Computed values

With GGA-PBEsol, we obtain for the hafnium ruthenium germanide Hf3Ru4Ge4 [Immm] a DOS near EF (about ±0.4 eV) of 0.649 states/eV per atom.
Calculations on La8Pt2Se2TeS3 [C2/m] (-0.75% biaxial strain in the (100) plane) with HISS yield a DOS near EF (about ±0.4 eV) of 0.475 states/eV per atom, an E_strain of 1.725 meV atom⁻¹ and an average of the two in-plane principal stresses (tension taken as positive) of -1.387 GPa.